Al16Ir7Ti6 (space group Fm-3m) was studied in r²SCAN, where its nearest-neighbour Ir–Al distance equals 2.47 Å and its nearest-neighbour Ti–Al distance equals 2.71 Å. Within r²SCAN, AlZrIr2 (space group I4/mmm) is found to have an ε_2^inter(3 eV) of 18 and an ε_2^inter(5 eV) of 14.